Computed values

With HSE06, we obtain for a selenium-on-phosphorus substitution in indium(III) phosphide (most stable configuration of each charge state) an isotropic principal value of the elastic dipole (positive if it expands the crystal) (charge +1, Fermi level at the valence band top) of 3.8 eV.